Calculated properties

According to r2SCAN, Sb diffusing by the vacancy mechanism in CoSi2 [Fm-3m] (substitutional on the Si site, paired with V_Si) has a Bader charge of Sb (at the transition state) of 0.32 e, a magnetic moment of Sb (at the transition state) of 0 μB, a relaxation volume (at the transition state) of 6.8 Å³, a shortest Sb-Co distance (at the transition state) of 2.40 Å and a shortest Sb-Si distance (at the transition state) of 2.74 Å.
At the r²SCAN on r²SCAN+rVV10 geometries level, a Sb atom (in C4H11N2Sb; bonded to 2 N, and to O of the surface) of the adsorbed product of the step O-Sb(NMe2)2* + H → O-Sb(NMe2)(NMeCH2)* + H2 (earlier: Sb(NMe2)3 binds at O-H and loses NMe2 as HNMe2) on hydroxylated α-cristobalite SiO2(101) (single silanols, 4.9 OH/nm²) (adsorbed at a surface density of 0.61 × 10¹⁴ per cm²) (remark: the product may have lower forms; less sure, as electrons probably drifted into a level that the hole pulls down) shows a Bader charge of Sb (with the core hole, counting its charge) of 1.91 e, a local spin moment of Sb (with the core hole) of 0.14 μB and an adsorbate's gain of Bader electrons with the core hole (which overstates the charge transfer) of 0.19.
According to r2SCAN, Sb_i diffusion in Ti3SiC2 [P63/mmc] has a Bader charge of Sb (in the lowest state) of -0.94 e, a magnetic moment of Sb (in the lowest state) of 0 μB, a relaxation volume (in the lowest state) of 16.4 Å³, a shortest Sb-Ti distance (in the lowest state) of 2.74 Å and a shortest Sb-Si distance (in the lowest state) of 3.13 Å.
According to r2SCAN, Sb on Mo's site in Mo2N [I41/amd] has a Bader charge of Sb of 0.33 e, a magnetic moment of Sb of 0 μB, a relaxation volume of 6.6 Å³, a shortest Sb-N distance of 2.34 Å and a shortest Sb-Mo distance of 2.74 Å.